r²SCAN+SOC predicts that CsHI$_{2}$ in I4/mcm has a m$_{e}$* of 0.68 m_e.

DFT-LDA predicts that PbCdS2 in P3m1 has a m$_{e}$* of 0.37 m_e.

r²SCAN+D3(BJ) predicts that C$_{8}$H$_{4}$Cl$_{2}$N$_{2}$ in C2/c (under 4 GPa pressure) has a m$_{e}$* of 2.58 m_e.

vdW-DF3-opt1 gives C$_{2}$H$_{4}$P$_{4}$ in Cc a m$_{e}$* of 1.56 m_e.

r²SCAN+rVV10 gives C$_{10}$H$_{4}$N$_{4}$S$_{4}$ in P2$_{1}$/c (under 6 GPa pressure) a m$_{e}$* of 2.03 m_e.

HSE gives LiNbIrGa in F-43m a m$_{e}$* of 0.32 m_e.

r²SCAN predicts that CdHg$_{2}$Mg$_{2}$Te$_{5}$ in C222$_{1}$ has a m$_{e}$* of 0.10 m_e.

GGA-PBEsol predicts that Li2MgZrSeS3 in Pm has a m$_{e}$* of 0.36 m_e.

r²SCAN+D3(BJ) predicts that C4H21NO6 in P21/m (at 1 GPa) has a m$_{e}$* of 0.87 m_e.

DFT-LDA gives CS14 in R-3m a m$_{e}$* of 0.68 m_e.

TASK predicts that BaS$_{3}$Sr$_{2}$ in C2/c (remark: doubtful) has a m$_{e}$* of 0.44 m_e.

GGA-PBEsol gives Cs$_{2}$La$_{2}$SSe$_{3}$ in P3m1 a m$_{e}$* of 0.58 m_e.